{"formula": "Y4N2Br3Cl3", "sg": "Cm", "xc": "HSE06", "remark": "doubtful: it includes the strain energy of another functional's geometry", "Y2NCl3–Y2NBr3 mixing energy (C2/m endmembers as reference) [meV per atom]": -0.245}